When monoclinic (P21/c) ZrO2 with Se on 6.25% of the anion sites (stress-free, Zr32O60Se4 cell) is calculated with DFT (r2SCAN) (remark: not checked against measurements), the orientationally averaged ε∞ is 5.58.
We ran r2SCAN+rVV10 on a gain peak (mostly the O-H stretch of hydrogen-bonded OH bonded to Si; the higher in wavenumber of 2 such) in the infrared difference spectrum (after less before, reacting groups only, field normal to the surface, 20 cm-1 line width) of the step O-H* + O-Hf(C5H5)(NMe2)2* → (O)2Hf(C5H5)(NMe2)* + HNMe2 (earlier: HfCp(NMe2)3 binds at O-H and loses NMe2 as HNMe2) on a-SiO2 terminated by OH at an areal density of 4.1 nm⁻² (supercell cross-section 1.5 nm²) (remark: such values missed their lab check in r2SCAN+rVV10; one small patch, and a learned potential made the glass; the product may have lower forms) and found that its harm. freq. is 3347 cm-1.
We ran transition-state theory on ωB97M-V//r2SCAN+rVV10 on the reaction OH* + aniline → NHPh* + H2O (surface group's replacement) on hydroxylated monoclinic-phase ZrO2 (-111), bridging OH site density 4.5 per nm² (periodic surface cell, 1.33 nm²) (remark: not checked against measurements; the barrier may be largely the molecule's release from another site; the product isn't quite the equation's; the products lie above the transition state) and found that its base-10 logarithm of the rate constant (s⁻¹) at 100 °C, with the adsorbed state as the initial state is 9.3, its base-10 logarithm of the rate constant (s⁻¹) at 200 °C, with the adsorbed state as the initial state is 10.0, its base-10 logarithm of the rate constant (s⁻¹) at 300 °C, with the adsorbed state as the initial state is 10.4 and its base-10 logarithm of the rate constant (s⁻¹) at 400 °C, with the adsorbed state as the initial state is 10.7.
We ran DFT (r2SCAN) on B-doped m-HfO2 (P21/c), 12.5 cat% B, with 3.12% compensating O vacancies (zero external stress, random alloy modelled by one Hf28B4O62 SQS) and found that its mean static relative permittivity at constant strain is 15.7, its lowest principal static κ at fixed strain is 13.7, its middle principal static relative permittivity at fixed strain is 16.0 and its highest principal component of the static clamped-strain permittivity is 17.3.
We ran LAK on r2SCAN geometries on an O atom (neighbours Ga at 1.84 Å (which has 3 O), Ga at 1.88 Å (5 O), Ga at 1.98 Å (3 O); 2.39 Å from the defect) at an O vacancy holding one H (charge 0; as H on metal; the missing O was bonded to 3 Ga; nearest metals Ga at 2.2 Å, Ga at 2.4 Å, Ga at 2.6 Å, Ga at 3.1 Å and Ga at 3.3 Å) in Ga2O3 with an amorphous structure (remark: not checked against measurements; a learned potential made the glass; this form is never the stable one in HSE06) and found that its one-third of the trace of the ¹⁷O hyperfine tensor is -89.0 MHz, its ¹⁷O HFC tensor principal value of least magnitude is -79.0 MHz, its intermediate-magnitude ¹⁷O A-tensor principal component is -79.0 MHz and its principal ¹⁷O HFCC (largest in magnitude) is -109 MHz.
We ran r2SCAN+rVV10 on the reaction [C5H6O2]H* + HfCl4 → [C5H6O2]HfCl3* + HCl at a full inhibitor layer of acetylacetone (enol) (bound by Hacac → C5H7O2* + ½ H2; 2.4 per nm²) on pristine Pt(111) (simulation cell cross-section 1.67 nm²) (remark: not checked against measurements) and found that its transition-state energy relative to the separated reactants is -0.41 eV, its activation barrier relative to the adsorbed state is 0.79 eV and its reaction energy to the fully separated products, referenced to the separated reactants is -0.33 eV.
We ran r2SCAN+rVV10 on the reaction SiHCl3(g) → SiCl3* + H* (dissociative adsorption) at neighbouring atoms of two dimers in one row (bare Ge and bare Ge) on clean Ge(001)-2×1 (2.56 nm² cell) and found that its ZPE shift of the forward reaction barrier, from the adsorbed state is -0.06 eV, its ZPE contribution to the saddle-point energy relative to the separated reactants is -0.06 eV, its zero-point vibrational contribution to ΔE_ads in the pre-reaction state is 0.01 eV and its ΔZPE of reaction (separated reactants → product) is -0.01 eV.
When 2D monolayer MoS2 with substituted S sites at an areal density of 8.6 nm⁻² (2 O per site) (1.40 nm^2 surface supercell) is calculated with rev-vdW-DF2//r2SCAN+rVV10 (remark: a rebuilt layer, which a real surface needn't reach), the vacuum-level shift ΔE_vac from the unmodified surface, with the slab-interior potential as reference is 1.57 eV.